* β-SrCN2 (R-3m), (10-10) surface, 6.8 Å film: r2SCAN+SOC electron affinity 2.8 eV
* rhombohedral ordered Sc0.4In0.6N(11-20) (R3m), 3.5 Å slab: PBEsol electron affinity 3.1 eV
* Mo4Se7S (R3m), sheet, 1 layer: HSEsol (remark: doubtful) electron affinity 3.7 eV
* CoPSe (Pbca), (001) surface, 16.6 Å film: HLE16 electron affinity 5.8 eV
* orthorhombic ordered CrSeCl0.5I0.5 (Pmm2), nanosheet, thickness of 2 layers: MS-B86bl (remark: doubtful) electron affinity 6.1 eV
* monoclinic CsTlTeSe2(010) (C2/m), 8.1 Å slab: HSE06 electron affinity 3.5 eV
* monoclinic CoPS(010) (P21/c), 5.3 Å slab: PBEsol electron affinity 4.9 eV
* monoclinic magnesium beryllium sulfide (MgBe2S3) (Cc), (010) face, 10.9 Å slab: WC electron affinity 2.7 eV